{"compound": "MgO", "space_group": "Fm-3m", "system": "Sc on Mg's site next to Ti on Mg's site, charge 0, spin 3/2, about C2v symmetry", "method": "PBEsol on HSE06 geometries", "net unpaired spin on all magnesium atoms combined [electrons]": 0.18, "net unpaired spin on all oxygen atoms combined [electrons]": 0.49, "net unpaired spin on all scandium atoms combined [electrons]": 0.49, "net unpaired spin on all titanium atoms combined [electrons]": 1.84}